Simulation summary

Within r²SCAN, Al diffusion along the Σ13 (510)[001] symmetric tilt grain boundary in fcc Cu (remark: this method missed its lab check) is found to have a segregation energy from its most stable site in bulk Cu (negative if bound) of -0.18 eV. Within r²SCAN, Mg diffusion along the coincidence interface of Cu(111) with C-terminated 3C-SiC(-1-1-1) (13:9 coincidence cell, rotation angle 13.9°, SiC strained by -1.4% and -1.4%) (remark: this method missed its lab check; an idealized interface) is found to have a segregation energy from its most stable site in bulk Cu (negative if bound) of -1.05 eV.